DFT results

| Crystal | Case | Functional | Remark | Result |
|---|---|---|---|---|
| gaseous CrMe2 | name: dimethylchromium | ωB97M-V//ωB97X-D3(BJ) | spin-contaminated | Cr 3d character of the orbital vacated on vertical ionization 55 %; Cr 4s character of the orbital vacated on vertical ionization 25 %; C 2p character of the orbital vacated on vertical ionization 16 %; RMS radius of the orbital vacated by vertical ionization 1.4 Å |
| gaseous CrO2Br | name: bromodioxochromium | ωB97M-V//ωB97X-D3(BJ) | spin-contaminated | Cr 3d character of the orbital vacated on vertical ionization 64 %; O 2p character of the orbital vacated on vertical ionization 22 %; Cr 4s character of the orbital vacated on vertical ionization 6 %; Br 4p character of the orbital vacated on vertical ionization 5 %; fraction of the orbital vacated by vertical ionization not spanned by the occupied free-atom shells 4 %; RMS radius of the orbital vacated by vertical ionization 1.2 Å |